Calculated properties

polar orthorhombic (Pca21) ZrO2 with V on 6.25% of the cation sites and N on 3.12% of the anion sites, stress-free, one quasi-random Zr30V2O62N2 cell / HSE06 (remark: not checked against measurements) / unit-cell edge length a 5.293 Å / b 5.039 Å / c-axis lattice parameter 5.075 Å
the reactant complex of the gas-phase ligand exchange InF3 + BBr3 → InBrF2 + BBr2F, singlet / ωB97X-D3(BJ) / ΔS with respect to the free reactants at 298 K and 1 bar -141.1 J/(mol K) / overall charge on the first reactant's atoms by Hirshfeld (stockholder) partitioning -0.34 e
beta-Ga2O3 (C2/m, No. 12), titanium-on-gallium substitution (Ti_Ga), charge 0, spin 1/2, on the Ga site with 6 O at a mean 2.00 Å, about Cs symmetry, nucleus: Ga with 6 O at 1.93 to 2.07 Å, 3.07 Å from the atom with the most spin, mean of 2 alike / DD-PBE0 on HSE06 geometries (remark: the isotropic part lacks core polarization) / isotropic hf interaction constant a of ⁶⁹Ga 120 MHz / anisotropic part (A∥ − a_iso)/2 of the ⁶⁹Ga hyperfine interaction 1.34 MHz
orthorhombic PbZrO3, rhenium-on-lead substitution (Re_Pb), on the 4h site with 8 O neighbours at a mean 2.73 Å, elemental reservoirs / HSE06 (remark: a hybrid suits this metal reservoir poorly; not checked against measurements) / defect formation energy of the -2 charge state for EF at the valence band edge 9.29 eV / defect formation energy of the -3 charge state for EF at the valence band edge 12.38 eV
a-InGaZnO4 (cooling rate 3 K/ps), In atom (with a share of the trapped electrons; neighbours O at 2.12, 2.22, 2.27 and 2.33 Å; nearest metal In at 2.86 Å; 1.78 Å from the defect) at an O vacancy holding one H (charge -1; as H on metal; the missing O was bonded to 2 In and 1 Zn; nearest metals In at 1.8 Å, In at 1.9 Å, Zn at 2.2 Å, Ga at 3.3 Å and Zn at 3.5 Å) / LAK ΔSCF on r²SCAN geometries (remark: not checked against measurements; a learned potential made the glass; it may ionize in a larger cell; metals trap two of the electrons, and in HSE06 such forms are almost never as stable as charge +1; without the cell's charged background, about 0.2 eV higher per unit of positive charge) / ΔEB(In 3d) with respect to the pristine-film In average -0.61 eV
zinc-blende CdTe (F-43m, No. 216), tantalum-on-cadmium substitution (Ta_Cd), charge +3, atom: Te with 1 Ta at 2.64 Å and 3 Cd at 3.08 Å, 2.6 Å from the defect / HSE06 ΔSCF on r²SCAN geometries (remark: such values missed their lab check, which had only other elements) / Te 3d XPS chemical shift relative to the defect-free host 1.24 eV
surface step SiH3CH3* → CH3* + SiH3* on Si-terminated C54-TiSi2(111) with a preadsorbed Ti coverage of 17.6 nm⁻², simulation cell of 1.36 nm² in the surface plane / r²SCAN+rVV10//rev-vdW-DF2 (remark: the same calculation in rev-vdW-DF2 missed its lab check on clean surfaces' barriers; the barrier may be far too high, as the path may not begin at the reactant's lowest pose; the program warned about an electronic state; the path may rise further; only an estimate, as no saddle converged; further bonds break past the saddle) / transition-state energy referenced to the vapor-phase reactant -0.54 eV
GaN(0001) with Ga on-top site coverages θ(NH2) = 0.75 and θ(NH3) = 0.25, band of the torsion of NH2 bonded to Ga (mixed with the Ga-N stretch of NH2 bonded to Ga; the 2nd highest in wavenumber of 4 such; one mode per cell), lateral cell size 1.0 nm² / rev-vdW-DF2 (remark: the slab has an unscreened polarization field) / harmonic wavenumber 517 cm^-1
α-Al2O3 (R-3c), C on Al's site next to Y on Al's site, charge +1, atom: Y with 6 O at 1.99 to 2.38 Å and 1 C at 3.12 Å, part of the defect / r²SCAN ΔSCF (remark: such values missed their lab check, which had only other elements) / Y 3d binding energy minus that of yttrium substituting for aluminum in charge state 0 0.29 eV / initial-state Y 3d binding-energy shift with respect to the Y_Al defect with charge 0 0.26 eV / final-state contribution to the Y 3d core-level shift relative to Y on the Al site in charge state 0 0.03 eV
(O2)_i in a-InGaO (In:Ga = 1:5) / HISS (remark: a learned potential made the glass; not checked against measurements; only 4 of 8 sites gave a value; it may sooner change its charge at most sites; a lower hop is often missed; one hop doesn't show how mobile it is; the sites that gave a value needn't be typical) / standard deviation across sites adjoining voids of the lowest barrier height ΔE‡ for one-step relocation of O2 (net charge 0) 0.79 eV
Si–Si cleavage through H3PO4-assisted water attack on Si(SiH3)3-SiH3 (a molecular model of silicon) in aqueous solution, 3 additional explicit H₂O, etchant at 1 mol L⁻¹, associative reaction path / LC-ωPBE-D3(BJ)/SMD//B3LYP-D4 (remark: this method missed its lab check; the change with temperature is unreliable) / log10 of the Eyring rate constant per bond (s⁻¹) at 80 °C and 1 M etchant -15.6 / log10 of the Eyring rate constant per bond (s⁻¹) at 160 °C and 1 M etchant -12.1
molybdite (MoO3), gold-on-molybdenum substitution (Au_Mo) / DD-RSH-CAM / zero-phonon line (ZPL) for electron capture at q = +1 2.75 eV / structural relaxation energy after a defect of charge +1 captures an electron 0.77 eV / mean energy of the phonons coupled to electron capture by a center of charge +1 100 meV / lower bound to the Huang-Rhys S factor for electron capture at a centre in charge state +1 7.6 / classical barrier for nonradiative electron capture in the +1 charge state 1.29 eV / PL band maximum ħω_max for radiative capture of a CBM electron in charge state +1 1.99 eV
GeS2 with an amorphous structure, reaction Ge-S + H2 → Ge-H + H-S of one molecule with one Ge-S bond, one bond selected for low ETS, r = 2.25 Å, CN(attacked Ge) = 4 S, CN(leaving S) = 2 Ge, θ(Ge–S–Ge) = 104° / transition-state theory on r²SCAN+rVV10 (remark: not checked against measurements; a learned potential made the glass; other bonds change too; the highest of 2 saddles; rough, as the saddle's unstable mode wasn't resolved; includes a lasting rearrangement of the glass; a higher saddle may lie on the way; no tunnelling or back reaction) / log10 of the rate in s⁻¹, normalized per bond, at the equilibrium gas loading for 1 bar and 400 °C 1.2 / log10 of the rate in s⁻¹, normalized per bond, at the equilibrium gas loading for 1 bar and 900 °C 3.6
the reaction CH3CH2OH* → CH2CH2OH* + H* on Rh(111) precovered with 3.0 PF3 per nm², 1.01 nm² cell / harmonic transition-state theory on RPBE//rev-vdW-DF2 (remark: any barrier to entering the layer is left out) / log10(reaction probability per collision from the gas) at 300 °C, site blocking by the layer ignored -13.1
CH3CH(CH3)NCH2 adsorbed on Al-terminated NiAl(100) / r²SCAN+rVV10//rev-vdW-DF2 (remark: the same calculation in rev-vdW-DF2 missed its lab check on binding energies) / adsorption free energy in the harmonic approximation at 200 °C and 10 Pa -1.58 eV / adsorption free energy in the harmonic approximation at 300 °C and 10 Pa -1.29 eV / adsorption free energy in the harmonic approximation at 400 °C and 10 Pa -1.01 eV
the aqueous cleavage of the Si-C bond of Si(OSiH3)2(OH)-CH3 (a cluster model of a low-k organosilicate) by NH2O⁻, 3 further explicit waters, etchant at 1 mol/L, associative path / B3LYP-D4/C-PCM (remark: this method missed its lab check; B3LYP-D4 and ωB97M-V disagree, so the saddle may be misplaced) / free-energy increase ΔG at 25 °C between the two states identified by ωB97M-V as setting the barrier 186.5 kJ/mol
Si on Ga's site with added H near the interface of SiO2 on the polar faces of GaN, depth 3.3 Å in the GaN, Ga-polar (0001) face against SiO2, interface 1 / HSE06 (remark: one site in one model; its depth differs with its charge; this method missed its lab check) / isotropic part of the 69Ga hyperfine tensor at the atom with the largest spin, charge state +1 3998.5 MHz
AlCl3 adsorbate on the IrAl(110) slab with mixed Al–Ir termination and a pre-existing adlayer of 2.9 CH2CHCH2 units per nm², simulation cell of 1.02 nm² in the surface plane / optB88-vdW//rev-vdW-DF2 (remark: the same calculation in rev-vdW-DF2 missed its lab check on clean surfaces) / binding energy to the surface (negative if bound) -2.52 eV / adsorption energy difference from the bare surface (positive if weaker) -0.44 eV
OH-terminated α-cristobalite SiO2(101) bearing 4.9 single Si–OH groups per square nanometer, Si atom (in Cl2Si; bonded to 2 Cl, and to 2 O of the surface) of the adsorbed product of the step O-H* + O-SiCl3* → (O)2SiCl2* + HCl (earlier: SiCl4 binds at O-H and loses Cl as HCl), θ = 0.61 nm⁻² / r²SCAN ΔSCF on r²SCAN+rVV10 geometries (remark: not checked against measurements; the product may have lower forms) / shift in Si 2p3/2 core ionisation energy relative to silicon attached to 4 Cl in SiCl4 gas -0.55 eV / initial-state component of the Si 2p3/2 binding energy shift with respect to Si coordinated by 4 Cl atoms in gaseous SiCl4 -0.18 eV / final-state term of ΔBE(Si 2p3/2) vs. gas-phase SiCl4 (reference Si bonded to 4 Cl) -0.37 eV
2H-AlN, palladium-on-aluminum substitution (Pd_Al), charge 0, spin 3/2, about C3v symmetry, nucleus: Al with 4 N at 1.88 to 1.89 Å, 3.11 Å from the atom with the most spin, mean of 3 alike / HSE06 / aluminum-27 nuclear quadrupole coupling eQV_zz/h 2.18 MHz / η 0.18 / spin density integrated over the atom's Voronoi cell 0.006 electrons / atomic d spin population ρd (PAW sphere) 0.003 electrons
4H-SiC (P63mc), B on Si's site next to Mg on Si's site, 4H polytype, charge +1, spin 1, on the quasi-cubic site of Si and the quasi-cubic site of Si, about C1 symmetry, nucleus: Si with 4 C at 1.87 to 1.90 Å, 1.87 Å from the atom with the most spin / DD-PBE0 on HSE06 geometries / spin density integrated over the atom's Voronoi cell 0.009 electrons
non-crystalline In-Ga oxide of metal composition In:Ga = 1:1, O atom (bonded to 1 In and 2 Ga at 1.82 to 2.15 Å), quenched sample no. 5, free of defects / r²SCAN with semicore states (remark: such values missed their lab check; a learned potential made the glass) / ¹⁷O quadrupolar coupling constant C_Q 5.16 MHz
clean strained Si(001)-(2×1), ε∥ = +3.0%, reaction S (adatom) + Si (top layer) → S (top layer) + Si (adatom) (incorporation of an adatom), 2.51 nm² slab cell / HSE06-D3(BJ)//r²SCAN+rVV10 (remark: not checked against measurements; a bare dimer is flat rather than buckled in some state; on this stretched face a flat dimer may be lower) / E_inc (negative = favorable) 0.96 eV
4H-SiC (P63mc) with a substitutional Zn concentration of 3.0×10²¹/cm³ (6.25% of Si lattice sites), neutral dopant in a periodic supercell, hexagonal site with 4 C neighbors, undoped r2SCAN lattice parameters, 3m site symmetry, without SOC / TASK on r²SCAN geometries (remark: not checked against measurements; another form is close in energy, and other methods may prefer it; its carriers are neither clearly free nor bound; the valence band edge is ill-defined) / computed mean energy of the lowest minority-channel dopant-induced gap band relative to the valence-band maximum 0.08 eV / computed E_min(IB, minority spin) − E_VBM for the lowest in-gap impurity band -0.19 eV / computed E_top − E_VBM of the lowest minority-spin in-gap impurity band 0.90 eV / occupancy of the lowest minority-spin impurity band in the band gap 78 % / localization on Zn of the lowest minority-spin impurity band in the gap 18 % / share of the lowest minority-spin intragap impurity band carried by the host atoms adjacent to the Zn dopant 43 %
a-In–Ga–Zn–O with cation ratio In:Ga:Zn = 2:1:1, In atom (with a share of the trapped electrons; neighbours O at 2.14, 2.17, 2.21 and 2.39 Å; H at 2.30 Å; nearest metal Zn at 2.88 Å; 1.89 Å from the defect) at an O vacancy with one H 2.6 Å away (charge -1; as H on metal; the missing O was bonded to 2 In and 2 Zn; the metals nearest to the vacant site are Zn at 1.6 Å, In at 1.9 Å, In at 2.1 Å, Zn at 2.5 Å and Zn at 3.5 Å) / r2SCAN (remark: not checked against measurements; a learned potential made the glass; metals trap two of the electrons, and in HSE06 such forms are almost never as stable as charge +1; without the cell's charged background, about 0.2 eV higher per unit of positive charge; with the core hole its sign may differ) / initial-state In 1s binding energy relative to the average for indium in the defect-free film 0.69 eV / defect-induced initial-state shift in the In 1s binding energy of the same atom 0.65 eV
InAlP2:Zn (P-4m2, [Zn] = 6.8×10²⁰ cm⁻³, 6.25% of Al sites), ordered alloy, periodic dopants in charge state q = 0, undoped lattice parameters from r2SCAN, w/o SOC / TASK on r²SCAN geometries (remark: the same calculation in HSE06 missed its lab check) / free-hole optical mass m_opt 0.669 m0 / unscreened plasma frequency 1.18 eV
Ir(111) precovered with 0.25 ML O at fcc hollow sites in a (2×2) arrangement, plus 23.6 adsorbed F per nm², removal of one surface atom as IrF4(g), lateral cell area of 1.02 nm² / rev-vdW-DF2//r²SCAN+rVV10 (remark: not checked against measurements; a rebuilt layer, which a real surface needn't reach; an upper bound) / E_rem, lowest value among the sites found, any ligands sourced from the surface 0.86 eV
amorphous HfO2 layer between (001)-oriented Ti3AlC electrodes, C atom (bonded to 6 Ti at 2.08 to 2.13 Å; 3.0 Å from the defect's centre; 2.0 Å into the electrode from the electrode's outer plane) at interstitial O (4.0 Å into the electrode from the electrode's outer plane) in a stack / LAK ΔSCF on r²SCAN geometries (remark: atoms' shifts narrowly missed their lab check; one small model of the interface; the stack's own moments are left out) / C 1s XPS peak position in binding energy (EF = 0, calibrated to one measured peak) 282.17 eV / C 1s XPS peak shift on the binding-energy scale, measured from the mean position inside the defect-free electrode 0.06 eV
zircon-type HfSiO4, vacancy-boron pair (V_O–B_Si), charge 0, spin 1/2, about Cs symmetry, nucleus: B with 3 O at 1.39 Å, part of the defect, 4.13 Å from the atom with the most spin / PBEsol on HSE06 geometries / ¹¹B Fermi contact term A_iso -0.29 MHz / dipolar hyperfine coupling T of ¹¹B (A∥ = a_iso + 2T) 1.53 MHz / CQ(¹¹B) 3.02 MHz / spin density integrated over the atom's Voronoi cell 0.076 electrons
shorted thin-film capacitor of wurtzite-structured Al0.67Sc0.33N(0001) with Ti-terminated TiN(111) as top and bottom electrodes, 8 cation planes thick, ordered alloy with zigzag chains of the rarer cation, rock-salt TiN strained to fit the film, abrupt single-domain model, with Pt in place of the metal of the electrode's first plane at its top interface, at the bottom electrode / RPBE on r²SCAN+rVV10 geometries (remark: the same calculation in r2SCAN+rVV10 missed its lab check; the electrode is strained by up to 5.6%; an electrode reconstructed; includes any change in the interface's bonding) / Φn(P away from electrode) − Φn(P toward electrode) -0.94 eV
near-interfacial oxygen vacancy in the HfO2/Si(001) system, in amorphous HfO2, 6.5 Å from interface 1, where the upper (001) face of Si meets HfO2 / TASK (remark: one site in one model; a lower structure may be missing; the same calculation in HSE06 missed its lab check) / trap energy ET − EV for the +2/+1 transition, referenced to the Si valence band 0.68 eV
ordered AlSb0.5As0.5 (P-4m2, No. 115), scandium-on-aluminum substitution (Sc_Al), ordered alloy / HSE06 / only stable charge state q 0.00 e